First-principles data

With DFT (PBEsol), we obtain for TiNb2Ge6 (C222) a bulk modulus K of 150 GPa.
Calculations on LaYNi2Ge4 (Amm2) with DFT (PBEsol) yield a bulk modulus K of 108 GPa.
With PET-MAD-S 1.6 (machine-learned potential), we obtain for Rb3KCl8 (P1) a bulk modulus K of 12 GPa.
With PET-OMat-S (machine-learned potential), we obtain for Zr2TiGa2 (P4/mbm) a bulk modulus K of 110 GPa.
With SevenNet-0 (machine-learned potential), we obtain for Co3NiAu2Cu2N2 (Fmmm) a bulk modulus K of 134 GPa.
With DFT (PBEsol), we obtain for Ti3NbCo4Cu2 (Amm2) a bulk modulus K of 184 GPa.
With MACE-MPA-0+D3(BJ) (machine-learned potential), we obtain for Hg2Zn5Te7 (Cm) a bulk modulus K of 49 GPa.
With PET-OMat-S (machine-learned potential), we obtain for La3Bi2Se (P-3m1) a bulk modulus K of 53 GPa.
With PET-OMAD-S (machine-learned potential), we obtain for TiHf5Zr3 (P-62m) a bulk modulus K of 103 GPa.
With DFT (PBEsol), we obtain for Cs2SrZn2S4 (C2/m) a bulk modulus K of 28 GPa.
Calculations on BaMg5Au2 (Immm) with PET-OMAD-S (machine-learned potential) yield a bulk modulus K of 40 GPa.
With PET-OMAD-S (machine-learned potential), we obtain for InVSe2 (P-6m2) a bulk modulus K of 55 GPa.
With DFT (PBEsol), we obtain for Sc5FeZn4 (P4/mmm) a bulk modulus K of 91 GPa.
Calculations on NaLiTiF6 (P312) with DFT-LDA yield a bulk modulus K of 71 GPa.
Calculations on LaCu2Si2 (Fmmm) with hybrid DFT (HSE06) yield a bulk modulus K of 108 GPa.
Calculations on Pb2CdSe2Te (Immm) with MACE-MPA-0 (machine-learned potential) yield a bulk modulus K of 43 GPa.
Calculations on Fe6Co2PtNi (P4mm) with EAM (force field) (remark: doubtful: it relaxed to a cell whose proportions differ from the given one's by over 8%) yield a bulk modulus K of 187 GPa.
Calculations on KV2Br2Cl4 (C2) with SevenNet-0 (machine-learned potential) yield a bulk modulus K of 15 GPa.
With MEAM (force field), we obtain for Mn2Fe5Co (R3m) a bulk modulus K of 168 GPa.
With DFT (PBEsol), we obtain for Nb5IrRh4 (P4/mmm) a bulk modulus K of 251 GPa.
With DFT (PBEsol), we obtain for Pt8Te (I4/mmm) a bulk modulus K of 249 GPa.
Calculations on Mg2GaSbN4 (Pmc21) with DFT (PBEsol) yield a bulk modulus K of 133 GPa.
Calculations on AgInSe2 (P3m1) with PET-OMat-S (machine-learned potential) yield a bulk modulus K of 41 GPa. In experiments on AgInSe2 (chalcopyrite, I-42d), the bulk modulus is 42 GPa.
Calculations on Cs5HBr4 (I4/mmm) with DFT (PBEsol) yield a bulk modulus K of 12 GPa.